DFT results

At the r²SCAN+rVV10 level, a Cu$_2$Ga$_2$SeTe$_3$(101) slab (C2, No. 5) shows a γ$_{surf}$ of 0.53 J/m².

At the r²SCAN level, an α-AlC$_2$Ti$_3$(0001) slab shows a γ$_{surf}$ of 2.12 J/m².

At the GGA-PBEsol level, the (21-30) surface of Hf3Co2In3 (P-62m) (no spin) shows a γ$_{surf}$ of 1.74 J/m².

At the r²SCAN+rVV10 level, the (110) surface of Ga4SnSb2Se (I-42m) shows a γ$_{surf}$ of 0.65 J/m².

According to r²SCAN+rVV10, a HfSSe$_2$(10$\bar{1}$) slab (P2$_1$/m, No. 11) has a γ$_{surf}$ of 0.31 J/m².

According to r²SCAN, an AlGeO$_5$Y(201) slab (Pbam, No. 55) has a γ$_{surf}$ of 1.34 J/m².

At the r²SCAN+rVV10 level, an alpha-O$_2$Se(301) slab shows a γ$_{surf}$ of 0.43 J/m².

According to r²SCAN, a CGa$_3$N$_3$Si(013) slab (Pm, No. 6) has a γ$_{surf}$ of 2.19 J/m².